Simulation summary

Compound & System & Method & Remark & Result \\
\hline
chlorinated monoclinic HfO2(-111), with 2.3 terminal Cl and 6.9 bridging Cl per nm² & - & r2SCAN ΔSCF on r2SCAN+rVV10 geometries & its lab check passed, but had no case like this; its calibration, in a metal, may not carry over & core-level Hf 4f7/2 binding energy (interior line, about 6 Å deep, from the vacuum level, calibrated to one measured line) 23.14 eV \\
(101) surface of α-cristobalite SiO2 with a single-silanol density of 4.9 nm⁻² & Hf atom (in a molecule with no bond to the surface; bonded to 4 N) of intact adsorbed Hf(NEt2)4, θ = 0.61 nm⁻² & HSE06 ΔSCF on r2SCAN+rVV10 geometries & its lab check passed, but had no case like this; its calibration, in a metal, may not carry over; at best metastable, as a reacted form is lower; less sure for a transition metal in a compound & core-level Hf 4f7/2 binding energy (from the vacuum level of the adsorbate-free surface, calibrated to one measured line) 20.66 eV \\
a-Si3N4 with 4.3 NH2/nm² and 4.3 NH/nm² & Hf atom (bonded to 4 Cl, and to 2 N of the surface) of intact adsorbed HfCl4, θ = 0.86 nm⁻² & PBEsol ΔSCF on r2SCAN+rVV10 geometries & its lab check passed, but had no case like this; one small patch, and a learned potential made the glass; the surface is metastable, as it has a lower form; its calibration, in a metal, may not carry over; less sure, as electrons probably drifted into a level that the hole pulls down; less sure for a transition metal in a compound & core-level Hf 4f7/2 binding energy (from the vacuum level of the adsorbate-free surface, calibrated to one measured line) 20.79 eV \\